Computed values

compound  case  theory  remark  result
clean (111) surface of copper  reaction Hf(OtBu)4 → Hf(OtBu)3* + OtBu* (Hf(OtBu)4 = tetrakis(tert-butoxo)hafnium) at a full inhibitor layer of butanethiol (bound by BuSH → C4H9S* + ½ H2; 6.1 per nm²), less one molecule per cell,, 1.48 nm² cell, gas at 10 Pa  transition-state theory on r2SCAN+rVV10  not checked against measurements; a surface atom is drawn up, over an unknown barrier; from a constrained structure, not a true saddle; with estimated vibrations  log10 of the pre-exponential factor for the reaction from the adsorbed state in s⁻¹ at 250 °C 12.7; log10 of the forward rate constant from the adsorbed state (s⁻¹) at 250 °C -33.0
clean (110) surface of molybdenum  reaction Mo(NtBu)2(NMe2)2 → Mo(NtBu)(NMe2)2* + NtBu* (Mo(NtBu)2(NMe2)2 = bis(tert-butylimido)bis(dimethylamido)molybdenum) at a full inhibitor layer of butanethiol (bound by BuSH → C4H9S* + ½ H2; 5.9 per nm²), less one molecule per cell,, 1.54 nm² cell, gas at 10 Pa  transition-state theory on r2SCAN+rVV10  not checked against measurements; a surface atom is drawn up, over an unknown barrier; from a constrained structure, not a true saddle; its electronic state is in doubt; with estimated vibrations  log10 of the pre-exponential factor for the reaction from the adsorbed state in s⁻¹ at 250 °C 9.5; log10 of the forward rate constant from the adsorbed state (s⁻¹) at 250 °C -52.7
bare TiN(100)  reaction [C4H9S]* + Ru(chd)(CO)3 → [C4H9S]Ru(chd)(CO)2* + CO (Ru(chd)(CO)3 = tricarbonyl(1,3-cyclohexadiene)ruthenium) at a full inhibitor layer of butanethiol (bound by BuSH → C4H9S* + ½ H2; 5.6 per nm²), 1.78 nm² cell, gas at 10 Pa  transition-state theory on r2SCAN+rVV10  not checked against measurements; from a constrained structure, not a true saddle; its electronic state is in doubt; the reference layer relaxed to a lower form; with estimated vibrations  log10 of the pre-exponential factor for the reaction from the adsorbed state in s⁻¹ at 250 °C 11.3; log10 of the forward rate constant from the adsorbed state (s⁻¹) at 250 °C -41.8
amorphous HfO2 with 6.7 OH/nm²  reaction [C4H9O3P]H* + MoCl5 → [C4H9O3P]MoCl4* + HCl at a full inhibitor layer of butylphosphonic acid (bound by BuPO3H2 + OH* → PC4H10O3* + H2O; 3.3 per nm²), less one molecule per cell,, 1.19 nm² cell, gas at 10 Pa  transition-state theory on r2SCAN+rVV10  not checked against measurements; from a constrained structure, not a true saddle; one patch of a glass that a learned potential made; the true top may be higher; with estimated vibrations  log10 of the pre-exponential factor for the reaction from the adsorbed state in s⁻¹ at 400 °C 13.2; log10 of the forward rate constant from the adsorbed state (s⁻¹) at 400 °C -0.4
amorphous Si3N4 surface with 4.3 NH2 nm⁻² and 4.3 NH nm⁻²  reaction Hthd → thd* + H* (by O-H scission, opening one of the surface's Si-N bonds; Hthd = 2,2,6,6-tetramethyl-3,5-heptanedione (enol)), 2.33 nm² cell, gas at 10 Pa  transition-state theory on r2SCAN+rVV10  this method missed its lab check on sticking probabilities; its edge-sharing tetrahedra may be unusually reactive; one patch of a glass that a learned potential made; the slab has a lower form; with estimated vibrations  log10 of the pre-exponential factor for the reaction from the adsorbed state in s⁻¹ at 250 °C 11.7; log10 of the forward rate constant from the adsorbed state (s⁻¹) at 250 °C 7.0
amorphous Al2O3 with 7.2 OH/nm²  reaction O-[C4H12NSi]* + MoO2Br2 → O-MoOBr2(O[C4H12NSi])* at a full inhibitor layer of bis(dimethylamino)dimethylsilane (bound by SiMe2(NMe2)2 + H* → SiC4H12N* + C2H7N; 1.8 per nm²), 1.11 nm² cell, gas at 10 Pa  transition-state theory on r2SCAN+rVV10  not checked against measurements; from a constrained structure, not a true saddle; one patch of a glass that a learned potential made; the slab has a lower form; with estimated vibrations  log10 of the pre-exponential factor for the reaction from the adsorbed state in s⁻¹ at 400 °C 13.2; log10 of the forward rate constant from the adsorbed state (s⁻¹) at 400 °C -5.2
bare Ru(0001)  reaction MoO2Cl2 → MoO2Cl* + Cl* at a full inhibitor layer of 3-hexyne (bound by hexyne → C6H9* + ½ H2; 3.2 per nm²), less one molecule per cell,, 1.57 nm² cell, gas at 10 Pa  transition-state theory on r2SCAN+rVV10  not checked against measurements; from a constrained structure, not a true saddle; the top may be a constrained point on the way into the layer; with estimated vibrations  log10 of the pre-exponential factor for the reaction from the adsorbed state in s⁻¹ at 400 °C 12.6; log10 of the forward rate constant from the adsorbed state (s⁻¹) at 400 °C 13.0; common logarithm of the rate coefficient for the reverse process (per second) at 400 °C -2.7; log10 of the reaction probability at 400 °C -0.4
amorphous SiO2 with 4.1 OH per nm²  reaction O-H* + HfCp2Cl2 → O-Hf(C5H5)Cl2* + CpH (HfCp2Cl2 = dichlorobis(cyclopentadienyl)hafnium) at a full inhibitor layer of acetic acid (bound by AcOH + OH* → C2H3O2* + H2O; 3.4 per nm²), less one molecule per cell,, 1.45 nm² cell, gas at 10 Pa  transition-state theory on r2SCAN+rVV10  not checked against measurements; one patch of a glass that a learned potential made; the slab has a lower form; with estimated vibrations  log10 of the pre-exponential factor for the reaction from the adsorbed state in s⁻¹ at 250 °C 10.6; log10 of the forward rate constant from the adsorbed state (s⁻¹) at 250 °C -5.2
amorphous TiO2 with 4.1 OH/nm²  reaction O-H* + HfCp(OMe)3 → O-Hf(OMe)3* + CpH (HfCp(OMe)3 = (cyclopentadienyl)trimethoxohafnium), 1.46 nm² cell, gas at 10 Pa  transition-state theory on r2SCAN+rVV10  this method missed its lab check on sticking probabilities; a higher saddle may lie on the way; one patch of a glass that a learned potential made; with estimated vibrations  log10 of the pre-exponential factor for the reaction from the adsorbed state in s⁻¹ at 250 °C 12.9; log10 of the forward rate constant from the adsorbed state (s⁻¹) at 250 °C 3.2
clean (110) surface of tungsten  reaction [C4H7O]* + Mo(NtBu)2(NMe2)2 → NMe2* + [C4H7O]Mo(NtBu)2(NMe2)* (Mo(NtBu)2(NMe2)2 = bis(tert-butylimido)bis(dimethylamido)molybdenum) at a full inhibitor layer of butanal (bound by butanal → C4H7O* + ½ H2; 4.0 per nm²), less one molecule per cell,, 1.48 nm² cell, gas at 10 Pa  transition-state theory on r2SCAN+rVV10  not checked against measurements; an unconfirmed saddle; its electronic state is in doubt; with estimated vibrations  log10 of the pre-exponential factor for the reaction from the adsorbed state in s⁻¹ at 250 °C 9.3; log10 of the forward rate constant from the adsorbed state (s⁻¹) at 250 °C -8.6
amorphous MoO3 with 4.1 × 10¹⁴ OH/cm² (model of Mo native oxide)  reaction [C6H6N]* + MoCl5 → Cl* + [C6H6N]MoCl4 at a full inhibitor layer of aniline (bound by aniline + OH* → C6H6N* + H2O; 2.7 per nm²), 1.46 nm² cell, gas at 10 Pa  transition-state theory on r2SCAN+rVV10  not checked against measurements; from a constrained structure, not a true saddle; one patch of a glass that a learned potential made; with estimated vibrations  log10 of the pre-exponential factor for the reaction from the adsorbed state in s⁻¹ at 400 °C 13.2; log10 of the forward rate constant from the adsorbed state (s⁻¹) at 400 °C 2.1
clean (0001) surface of cobalt  reaction [C6H5N]H* + Ru(EtCp)2 → [C6H5N]Ru(EtCp)* + EtCpH (Ru(EtCp)2 = bis(ethylcyclopentadienyl)ruthenium) at a full inhibitor layer of aniline (bound by aniline → C6H6N* + ½ H2; 2.0 per nm²), less one molecule per cell,, 1.47 nm² cell, gas at 10 Pa  transition-state theory on r2SCAN+rVV10  not checked against measurements; with estimated vibrations  log10 of the pre-exponential factor for the reaction from the adsorbed state in s⁻¹ at 250 °C 13.1; log10 of the forward rate constant from the adsorbed state (s⁻¹) at 250 °C -9.8
amorphous Si2N2O (1.7 NH2/nm², 3.4 OH/nm², 3.4 NH/nm²)  reaction N-H* + Si2H6 → N-SiH3* + SiH4, 1.18 nm² cell, gas at 10 Pa  transition-state theory on r2SCAN+rVV10  this method missed its lab check on sticking probabilities; its edge-sharing tetrahedra may be unusually reactive; one patch of a glass that a learned potential made; the slab has a lower form; with estimated vibrations  log10 of the pre-exponential factor for the reaction from the adsorbed state in s⁻¹ at 250 °C 12.0; log10 of the forward rate constant from the adsorbed state (s⁻¹) at 250 °C -4.3
Cu2O(100) with bridging OH at an areal density of 5.6/nm², standing in for copper's native oxide  reaction Mo(MeCp)(CO)2(NO) → Mo(MeCp)(CO)(NO)* + CO (Mo(MeCp)(CO)2(NO) = dicarbonyl(methylcyclopentadienyl)(nitrosyl)molybdenum), 1.43 nm² cell, gas at 10 Pa  transition-state theory on r2SCAN+rVV10  this method missed its lab check on sticking probabilities; with estimated vibrations  log10 of the pre-exponential factor for the reaction from the adsorbed state in s⁻¹ at 250 °C 12.2; log10 of the forward rate constant from the adsorbed state (s⁻¹) at 250 °C -0.8
amorphous Ta2O5 with 4.7 OH/nm²  reaction O-H* + Hf(NMe2)4 → O-Hf(NMe2)3* + HNMe2 (Hf(NMe2)4 = tetrakis(dimethylamido)hafnium) at a full inhibitor layer of bis(dimethylamino)dimethylsilane (bound by SiMe2(NMe2)2 + H* → SiC4H12N* + C2H7N; 3.1 per nm²), 1.27 nm² cell, gas at 10 Pa  transition-state theory on r2SCAN+rVV10  not checked against measurements; from a constrained structure, not a true saddle; one patch of a glass that a learned potential made; the slab has a lower form; with estimated vibrations  log10 of the pre-exponential factor for the reaction from the adsorbed state in s⁻¹ at 250 °C 8.5